Simulation summary

crystal & symmetry & system & theory & remark & result & experiment \\
\hline
wurtzite AlN & P63mc & Mg substituting for Al, 1 in 18 & r²SCAN & - & a-axis length 3.125 Å; lattice parameter c 4.974 Å; mean dopant–neighbour distance over the 4 closest atoms 2.036 Å; per-atom volume change ΔV/V0 1.284 % & - \\
hexagonal Ag2O & P-3m1 & Cd substituting for Ag, 1 in 18 & PET-OMat-S (machine-learned potential) & - & ΔE_sub -1.35 eV & - \\
B1 NbC(001) surface & - & film 8.9 angstroms in thickness & r²SCAN & - & ⟨dNN⟩ 2.139 Å; slab thickness between the outermost nuclei 6.783 Å; shortest interatomic distance d_min 2.038 Å & - \\
HCrO2 & Pm & neutral Cr vacancy, 32-atom cell, from the pure elements & GGA-PBEsol & - & formation energy 3.91 eV & - \\
Ta3Ge4Si2(001) surface & C2 & film 6.7 angstroms in thickness & GGA-PBEsol & - & vacuum work function 4.36 eV & - \\
ordered In0.5Ga0.5S & R3m & neutral indium antisite on the gallium site (In_Ga), 28 atoms/cell & PBE+D3(BJ) & - & mean radial shift ⟨Δr⟩ of the defect's first neighbours (negative if inward) 0.143 Å; maximum host-atom displacement 0.158 Å & - \\
ordered W0.25Mo0.75 & Cmmm & - & PET-MAD-S 1.6 (machine-learned potential) & - & V/N 15.9 Å³/atom & - \\
SiSSe & - & As substituting for Se in a sheet, 1 in 12 & PBE+D3(BJ) & doubtful: it includes the strain energy of another functional's geometry & ΔE_sub 1.78 eV & - \\
ordered Ge0.75Si0.25 & C2/m & at a (11-20) biaxial strain of +1% & LDA & - & calculated energy gap between occupied and unoccupied states 0.015 eV & - \\
CsCl-type CaTl & Pm-3m & - & GGA-PBEsol & - & DOS within ~0.4 eV of EF 0.491 states/eV per atom & - \\
CoNi3 & P63/mmc & (0001) surface, 8.0 Å film & WC & - & DOS within ~0.2 eV of EF 1.394 states/eV per atom; spin polarization near the Fermi level -75.80 %; maximum local spin moment 1.841 Bohr magnetons & - \\
RbAgF3 & Pm-3m & neutral missing rubidium atom (v_Rb), 35 atoms/cell & GGA-PBEsol & - & DOS within ~0.4 eV of EF 0.288 states/eV per atom & - \\
Ga4Se3S & - & Cd substituting for Ga (site 4 of 4) in a sheet, 1 in 16 & SCAN & doubtful & valence band maximum below the vacuum level 5.94 eV & - \\
ordered Mg0.4Zn0.6O & I-4m2 & - & SevenNet-l3i5 (machine-learned potential) & - & enthalpy of formation -1.90 eV atom⁻¹ & - \\
La2YLuO6(11-20) surface & P3m1 & film 5.7 angstroms in thickness & GGA-PBE & - & ⟨dNN⟩ 2.187 Å; slab thickness between the outermost nuclei 4.411 Å; shortest interatomic distance d_min 2.040 Å & - \\
TiVS4 & P2/m & - & PBE+D3(BJ) & - & enthalpy of formation -1.18 eV atom⁻¹ & - \\
AlNbN2Br2 & Pm & 2D sheet, 1L & rSCAN & doubtful & E_vac − E_CBM 4.40 eV & - \\
HfMoAs4(010) surface & Cm & film 6.7 angstroms in thickness & MACE-MPA-0 (machine-learned potential) & - & surface energy per unit area 1.28 J m⁻² & - \\
CuAgBr2 & P-4m2 & - & GGA-PBEsol & - & shear modulus (VRH average) 6.84 GPa; Young's modulus (Voigt–Reuss–Hill average) 19.51 GPa; Poisson's ratio (Hill) 0.426; speed of sound (longitudinal, polycrystalline) 3.112 km/s; speed of sound (shear waves, polycrystal) 1.116 km/s; Debye temperature from elastic wave velocities 129.0 K & - \\
fcc Ru(311) surface & - & film 6.9 angstroms in thickness & optB88-vdW & - & vacuum work function 4.81 eV & Ru (P63/mmc): work function 4.73 eV (contact potential difference) \\
Li6ZnCl8 & Fm-3m & neutral native chlorine interstitial (Cl_i), 30 atoms/cell & GGA-PBE & - & net spin magnetization integrated over the cell 1 Bohr magnetons; maximum local spin moment 0.528 Bohr magnetons & - \\
CsInI2(10-10) surface & P-3m1 & film 17.9 angstroms in thickness & GGA-PBEsol & doubtful: it includes the strain energy of another functional's geometry & surface energy per unit area 0.08 J m⁻² & - \\
FeCo2 & I4/mmm & (001) surface, 5.3 Å film & GGA-PBEsol & - & ⟨dNN⟩ 2.462 Å; slab thickness between the outermost nuclei 3.491 Å; shortest interatomic distance d_min 2.462 Å & - \\
Zr3Cu4Si2 & P31m & indium replacing silicon (In_Si), 1 of 6 replaced & GGA-PBE & - & DOS within ~0.4 eV of EF 0.436 states/eV per atom & - \\